Al2 La1 Pt3 in P6/mmm / PBEsol+SOC (remark: doubtful) / DOS near E_F (about ±0.4 eV): 0.447 states/eV per atom
O6 Ru2 Sr1 in P-31m / revTPSS / cell volume per atom: 13.8 Å³/atom
Ac1 La1 S2 Se2 Tl2 in P2/m, +0.75% shear deformation between [010] and [100] / PBEsol / ΔE vs. the undeformed cell: 0.130 meV atom⁻¹ / stress in shear: 0.182 GPa
ordered Sc₀.₅In₀.₅Zr₂N₃ in C2/m / LDA (remark: doubtful: it includes the strain energy of another functional's geometry) / energy of mixing ΔE_mix (reference states: ScZr₂N₃ and InZr₂N₃, both in space group P-3m1): 25.47 meV atom⁻¹